DFT-PBE predicts that Ni4Cd3Ge3 (P2/m) (pressurized to 5 GPa) has a density of states within about 0.2 eV of the Fermi level of 0.335 states/eV per atom.
DFT-PBE predicts that VSSe (P-6m2) (under biaxial strain of -2% in the (0001) plane) has a density of states within about 0.2 eV of the Fermi level of 0.673 states/eV per atom, a spin polarisation near the Fermi level of -12.24 % and a largest spin moment on one atom of 0.501 μB.
revTPSS predicts that Co3NiSi4 (R3) has a density of states within about 0.2 eV of the Fermi level of 0.389 states/eV per atom.
DFT (LDA) gives Cu2MgSiO4 (P-3m1) (remark: doubtful) a density of states within about 0.2 eV of the Fermi level of 0.313 states/eV per atom.
DFT-PBEsol gives anti-CdI2-type Ti2O a density of states within about 0.2 eV of the Fermi level of 0.371 states/eV per atom.
DFT-PBEsol predicts that MoOsSe2Te2 (P2/m) has a density of states within about 0.2 eV of the Fermi level of 0.546 states/eV per atom.
DFT (LDA) gives Co2Ni2SiGe (P-6m2) a density of states within about 0.2 eV of the Fermi level of 0.727 states/eV per atom and a largest spin moment on one atom of 0.000 μB.
RPBE gives NiCu (Pm-3m) (remark: doubtful) a density of states within about 0.2 eV of the Fermi level of 1.211 states/eV per atom and a spin polarisation near the Fermi level of -46.18 %.
DFT-PBE predicts that NiCuSnBi (Pmm2) has a density of states within about 0.2 eV of the Fermi level of 0.524 states/eV per atom.
vdW-DF predicts that YRu2P2 (I4/mmm) has a density of states within about 0.2 eV of the Fermi level of 0.407 states/eV per atom.
DFT (LDA) predicts that PtGe2Se3 (Immm) has a density of states within about 0.2 eV of the Fermi level of 0.365 states/eV per atom.
PBE+D4 predicts that GaSe (Fm-3m) has a density of states within about 0.2 eV of the Fermi level of 0.400 states/eV per atom, a mean Fermi velocity of 10.10 10⁵ m/s and an energy relative to the R3m structure of 138.8 meV/atom.